DFT results

C8H6MoO3 in P2_1/c by r2SCAN+rVV10 → energy separation between the two highest valence bands 0.00 eV
RbBe2PH2 in Cmcm by DFT (r2SCAN) → energy separation between the two highest valence bands 0.23 eV
scheelite-type lead tungstate by DFT (r2SCAN) → energy separation between the two highest valence bands 0.20 eV
Cs2AlP3O10 in P2_1/c by DFT (r2SCAN) → energy separation between the two highest valence bands 0.00 eV
Pb3O5 in Cmce by DFT (r2SCAN) → energy separation between the two highest valence bands 0.00 eV
CsS3 in P-1 by r2SCAN+rVV10 → energy separation between the two highest valence bands 0.12 eV
CsRbS in P4/nmm by r2SCAN+rVV10 → energy separation between the two highest valence bands 0.00 eV
CsBiS2 in R-3m by r2SCAN+rVV10 → energy separation between the two highest valence bands 0.65 eV
Rb2Na2CdP2 in R-3m by r2SCAN+rVV10 → energy separation between the two highest valence bands 0.00 eV
KNaYCl5 in C2/c by r2SCAN+rVV10 → energy separation between the two highest valence bands 0.05 eV
Pd(PO4)(OH) in P-1 by DFT (r2SCAN) → energy separation between the two highest valence bands 0.29 eV
C13H16O3Si in Cc by r2SCAN+rVV10 → energy separation between the two highest valence bands 0.00 eV